Crystal; System; Functional; Remark; Rh Bader charge (ground state) [e]; Atoms-in-molecules (AIM) charge on Rh with the core vacancy present and its charge counted [e]
bare Rh(111) surface; "surface Rh atom (bonded to 9 Rh, and to S of the adsorbate; level with the adsorbate-free surface's top heavy atom) beside reacted SF6 (split into F3S (on Rh) and 3 × F (on Rh)), areal coverage of 1.01 per square nanometer"; r2SCAN on r2SCAN+rVV10 geometries; other products may be lower; -0.02; -0.14